Task: estimate the PBE0-D3(BJ)//ωB97X-D3(BJ) result for the gas-phase ligand-exchange reaction Ti(CH3)Cl3 + AlH(CH3)2 → TiHCl3 + Al(CH3)3 (remark: not checked against measurements).
Answer: reaction enthalpy at 298 K 18.8 kJ/mol

Q: What does PBE0-D3(BJ)//ωB97X-D3(BJ) give for the gas-phase ligand exchange GaF3 + SiCl(CH3)3 → GaClF2 + SiF(CH3)3 (remark: not checked against measurements)?
A: The reaction enthalpy at 298 K is -70.8 kJ/mol.

Q: What does ωB97M-V//ωB97X-D3(BJ) give for the protonolysis reaction SiH2I2(g) + HN(CH3)2(g) → SiH2IN(CH3)2(g) + HI(g)?
A: The reaction enthalpy at 298 K is 1.8 kJ/mol, the Gibbs energy of reaction at 100 °C and 1 bar is 9.3 kJ/mol, the Gibbs energy of reaction at 200 °C and 1 bar is 11.4 kJ/mol, the Gibbs energy of reaction at 300 °C and 1 bar is 13.5 kJ/mol and the Gibbs energy of reaction at 400 °C and 1 bar is 15.5 kJ/mol.

Q: What does PBE0-D3(BJ)//ωB97X-D3(BJ) give for the gas-phase silylation reaction SiBr4 + Si2Cl6 → SiBr3SiCl3 + SiBrCl3 (remark: not checked against measurements)?
A: The reaction enthalpy at 298 K is -8.0 kJ/mol.

Task: estimate the r²SCAN-D4//ωB97X-D3(BJ) result for the gas-phase ligand exchange InHF2 + BH3 → InH2F + BH2F (remark: not checked against measurements).
Answer: reaction enthalpy at 298 K -93.5 kJ/mol

Q: What does ωB97M-V//ωB97X-D3(BJ) give for the gas-phase ligand-exchange reaction Ir(CH2CHCH2)(CO)3 + Zn(C2H5)2 → Ir(C2H5)(CO)3 + Zn(CH2CHCH2)(C2H5) (remark: not checked against measurements)?
A: The reaction enthalpy at 298 K is 53.0 kJ/mol, the Gibbs energy of reaction at 100 °C and 1 bar is 39.4 kJ/mol, the Gibbs energy of reaction at 200 °C and 1 bar is 36.2 kJ/mol, the Gibbs energy of reaction at 300 °C and 1 bar is 33.1 kJ/mol and the Gibbs energy of reaction at 400 °C and 1 bar is 30.2 kJ/mol.

Task: estimate the PBE0-D3(BJ)//ωB97X-D3(BJ) result for MoO2I2(g) + (CH3)2NNH2(g) → MoO2(CH3N(CH3)NH)I(g) + HI(g) (remark: the same calculation in ωB97M-V missed its lab check on transition metals' reaction enthalpies).
Answer: reaction enthalpy at 298 K -3.0 kJ/mol

Task: estimate the PBE0-D3(BJ)//ωB97X-D3(BJ) result for the gas-phase oxidative addition Ir(MeCp) + Cl2 → Ir(MeCp)Cl2 (remark: the same calculation in ωB97M-V missed its lab check on transition metals' reaction enthalpies; strong spin-orbit coupling is left out).
Answer: reaction enthalpy at 298 K -591.3 kJ/mol

Task: estimate the ωB97M-V//ωB97X-D3(BJ) result for the gas-phase reaction between Si(OCH3)4 and atomic F yielding Si(OCH2)(OCH3)3 and HF by abstraction.
Answer: reaction enthalpy at 298 K -156.5 kJ/mol, Gibbs energy of reaction at 100 °C and 1 bar -168.2 kJ/mol, Gibbs energy of reaction at 200 °C and 1 bar -171.9 kJ/mol, Gibbs energy of reaction at 300 °C and 1 bar -175.8 kJ/mol and Gibbs energy of reaction at 400 °C and 1 bar -179.8 kJ/mol

Q: What does PBE0-D3(BJ)//ωB97X-D3(BJ) give for the gas-phase ligand-exchange reaction HfH(CH3O)3 + SiH4 → HfH2(CH3O)2 + SiH3OCH3 (remark: not checked against measurements)?
A: The reaction enthalpy at 298 K is 103.0 kJ/mol.

Q: What does r²SCAN-D4//ωB97X-D3(BJ) give for the protonolysis reaction SnClI3(g) + HI(g) → SnI4(g) + HCl(g)?
A: The reaction enthalpy at 298 K is -19.4 kJ/mol.

Task: estimate the r²SCAN-D4//ωB97X-D3(BJ) result for the protonolysis reaction WO2Cl2(g) + PH3(g) → WO2(PH2)Cl(g) + HCl(g) (remark: the same calculation in ωB97M-V missed its lab check on transition metals' reaction enthalpies).
Answer: reaction enthalpy at 298 K 84.8 kJ/mol

Task: estimate the PW6B95-D3(BJ)//ωB97X-D3(BJ) result for the gas-phase ligand exchange Rh(hfac)(CO)2 + SiH2Cl2 → RhH(CO)2 + SiHCl2OC(CF3)(CHC(CF3)(O)) (hfac: hexafluoroacetylacetonate) (remark: not checked against measurements).
Answer: reaction enthalpy at 298 K 98.4 kJ/mol

Task: estimate the r²SCAN-D4//ωB97X-D3(BJ) result for the gas-phase oxidative addition Rh(EtCp) + CH3CH2I → Rh(C2H5)(EtCp)I (remark: the same calculation in ωB97M-V missed its lab check on transition metals' reaction enthalpies).
Answer: reaction enthalpy at 298 K -304.3 kJ/mol

Q: What does PW6B95-D3(BJ)//ωB97X-D3(BJ) give for the gas-phase protolysis Rh(MeCp)(chd) + HBr → Rh(chd)Br + MeCpH (MeCpH: 1-methylcyclopentadiene, chd: 1,3-cyclohexadiene) (remark: the same calculation in ωB97M-V missed its lab check on transition metals' reaction enthalpies)?
A: The reaction enthalpy at 298 K is 67.8 kJ/mol.

Task: estimate the PBE0-D3(BJ)//ωB97X-D3(BJ) result for the gas-phase abstraction Ga(C2H5)3 + O → Ga(CH3CH)(C2H5)2 + OH.
Answer: reaction enthalpy at 298 K -45.0 kJ/mol

Q: What does PW6B95-D3(BJ)//ωB97X-D3(BJ) give for the gas-phase protolysis NiCp(NO) + HI → NiI(NO) + CpH (remark: the same calculation in ωB97M-V missed its lab check on transition metals' reaction enthalpies; spin-contaminated)?
A: The reaction enthalpy at 298 K is 26.7 kJ/mol.

Task: estimate the CCSD(T)//ωB97X-D3(BJ) result for the gas-phase ligand exchange Ti(N(CH3)2)2Cl2 + Al(CH3)3 → Ti(N(CH3)2)(CH3)Cl2 + Al(N(CH3)2)(CH3)2 (remark: not checked against measurements).
Answer: reaction enthalpy at 298 K 32.2 kJ/mol

Task: estimate the PW6B95-D3(BJ)//ωB97X-D3(BJ) result for the gas-phase abstraction Si(CH3)4 + O → Si(CH2)(CH3)3 + OH.
Answer: reaction enthalpy at 298 K -4.1 kJ/mol

Task: estimate the PBE0-D3(BJ)//ωB97X-D3(BJ) result for the gas-phase ligand-exchange reaction SiHF3 + AlH3 → SiH2F2 + AlH2F (remark: not checked against measurements).
Answer: reaction enthalpy at 298 K -28.9 kJ/mol

Task: estimate the PW6B95-D3(BJ)//ωB97X-D3(BJ) result for the gas-phase addition pathway from CrO2Cl2 + NH3 to Cr(NH2O)(OH)Cl2 (remark: not checked against measurements).
Answer: reaction enthalpy at 298 K -87.6 kJ/mol

Task: estimate the PW6B95-D3(BJ)//ωB97X-D3(BJ) result for the oxidative addition reaction CuI + CH4 → CuH(CH3)I in the gas phase (remark: the same calculation in ωB97M-V missed its lab check on transition metals' reaction enthalpies; a species has a lower, rearranged form; a species is a high-lying triplet, not what would really form).
Answer: reaction enthalpy at 298 K 257.6 kJ/mol

Q: What does PW6B95-D3(BJ)//ωB97X-D3(BJ) give for the protonolysis reaction Ti(CH3)Cl3(g) + CH3OH(g) → Ti(CH3O)(CH3)Cl2(g) + HCl(g) (remark: the same calculation in ωB97M-V missed its lab check on transition metals' reaction enthalpies)?
A: The reaction enthalpy at 298 K is -7.1 kJ/mol.

Q: What does PW6B95-D3(BJ)//ωB97X-D3(BJ) give for the gas-phase protolysis GaF3 + (CH3)2NNH2 → Ga(CH3N(CH3)NH)F2 + HF?
A: The reaction enthalpy at 298 K is 25.9 kJ/mol.